TaAl₃ (I4/mmm, #139), D022 structure, in hydrostatic tension; r²SCAN; lowest phonon frequency (over a small supercell's wavevectors without the translations, negative if imaginary, at 12% mean linear strain): 1.09 THz